Crystal  Symmetry  System  Functional  Result
tetragonal B2 C1 Ho1 Ni2  I4/mmm, #139  (101) surface plane, terminated by half a plane of Ho, with Ni beneath  r2SCAN  Δz of surface Ho (positive away from the slab center) -0.23 Å
monoclinic Se2 Te1  C2/m, #12  (001) surface plane, terminated by half a plane of Te, with Se beneath  r²SCAN+rVV10  half the trace of the surface stress tensor (tensile positive) -0.4 N/m
Y2Co2In  Cmmm  (001) surface, ending in half a plane of Y over Co2In  r2SCAN  electron work function 3.1 eV
tetragonal Be1 C1 N2  I-4m2, #119  native N interstitial (N_i)  r²SCAN with HSE06 band edges  (+/0) thermodynamic transition level above the valence band edge 1.07 eV; (+/0) thermodynamic transition level below the conduction band edge 3.93 eV; (0/-) thermodynamic transition level above the valence band edge 1.87 eV; (0/-) thermodynamic transition level below the conduction band edge 3.13 eV; (2-/3-) thermodynamic transition level above the valence band edge 4.36 eV; (2-/3-) thermodynamic transition level below the conduction band edge 0.65 eV